Calculated properties

formula; space group; case; lab value; functional; remark; result
GeO2; Ima2, orthorhombic; +2% uniaxial strain along [100]; unstrained GeO2 (amorphous): refractive index 1.607 (at 589 nm); HSE06+BSE; -; "E_b (lowest direct exciton) 1.371 eV; lowest bright exciton energy 4.540 eV; refractive index n at 589 nm with electron-hole interaction 1.633"
alpha-Li2O; -; +2.4% uniaxial strain along [110], other dimensions held; -; DFT-HSE06; -; theoretical minimum direct energy gap 6.887 eV
WPd2Ag; P4/mmm; -; -; EAM (force field); -; bulk elastic modulus 127 GPa
Zr4V3CrGe4; C2/m, monoclinic; -; -; r²SCAN+rVV10; -; volume per atom 16.6 Å³ per atom
ZrWV4; F-43m, cubic; -; -; AM05; -; density of states within about 0.2 eV of the Fermi energy 1.538 states/eV per atom
Al2ScSn; P4/mmm, tetragonal; -; -; PET-OMat-S (machine-learned potential); -; "G_VRH 29.92 GPa; aggregate Young's modulus Y (VRH) 78.82 GPa; C11 110.7 GPa; C12 56.39 GPa; C13 55.20 GPa; C33 94.80 GPa"
TiHfGaAl; Pmmm; -; -; HISS; -; "v_t (polycrystal) 3.297 km s⁻¹; θ_D from elastic constants 421.3 K"
Ta2NbIrNi2; I4mm, tetragonal; -; -; optB88-vdW; doubtful: it includes the strain energy of another functional's geometry; enthalpy of formation -0.30 eV atom⁻¹
Hf2ZrTi3N6; C2/m; +1.6% uniaxial strain along [100]; -; PET-MAD-S 1.6 (machine-learned potential); -; volume per atom 10.8 Å³ per atom
Sc2Se3; C2/c, monoclinic; -; -; DFT-PBEsol; -; volume per atom 23.3 Å³ per atom
YAlPAs; Cc; -; -; DFT-r2SCAN; -; volume per atom 22.4 Å³ per atom
L12 AuCu3; Pm-3m, cubic; -; -; EAM (force field); -; lowest zone-centre optic mode frequency (negative when imaginary) 117.4 cm^-1
Mo2CSi; Pmm2, orthorhombic; -; -; HSE12+SOC; -; volume per atom 12.5 Å³ per atom
GaAl3P2Bi2; R3m, rhombohedral; -; -; r²SCAN+SOC; -; volume per atom 25.9 Å³ per atom
MgIn2SiO6; R-3, rhombohedral; -; -; SevenNet-l3i5+D3(BJ) (machine-learned potential); -; "C44 75.36 GPa; highest phonon frequency at q = 0 for the cell used in the calculation 724.4 cm^-1; Poisson's ratio (Voigt–Reuss–Hill average) 0.241; longitudinal sound speed in the polycrystalline material 6.560 km s⁻¹; v_t (polycrystal) 3.834 km s⁻¹; θ_D from elastic constants 580.2 K"
TiSi5C6; P3m1; -; -; PET-OMat-S (machine-learned potential); -; volume per atom 11.0 Å³ per atom
Hg2Te2Se3S; Cm, monoclinic; -1.5% biaxial strain in the (001) plane; -; HSE06+D3(BJ); -; volume per atom 24.8 Å³ per atom
AlNbO4; F-43m; -; -; DFT-r2SCAN; -; volume per atom 23.6 Å³ per atom
La4Se3SCl4; Pm, monoclinic; +2.4% biaxial strain in the (001) plane; -; DFT-PBEsol; -; lowest zone-centre optic mode frequency (negative when imaginary) 51.95 cm^-1
RbKAgNbO4; I-4, tetragonal; -; -; r²SCAN+D3(BJ)-ATM; -; enthalpy of formation -1.99 eV atom⁻¹
NaAlS2; R3m; -; -; PET-MAD-S 1.6 (machine-learned potential); -; "lowest zone-centre optic mode frequency (negative when imaginary) 133.4 cm^-1; average lattice thermal conductivity at room temperature 6.263 W/m·K; in-plane (⊥ c) lattice thermal conductivity at room temperature 7.868 W/m·K; c-axis lattice thermal conductivity at room temperature 3.054 W/m·K; Tr(κ_L)/3 at room temperature with zero isotopic mass variance 6.289 W/m·K"
SrZn2P2; P-3m1, trigonal; at 3 GPa; -; DFT-PBEsol; -; orientationally averaged effective hole mass (harmonic average) 0.211 m₀
Ti2CGe MAX phase; P63/mmc; +1% biaxial strain in the (10-10) plane; -; DFT-r2SCAN; -; "electron-phonon mass enhancement parameter λ 0.380; average distance an electron travels between collisions at room temperature 7.014 nm"
Ti2Se3Te; P-6m2, hexagonal; -; -; rVV10; -; volume per atom 24.1 Å³ per atom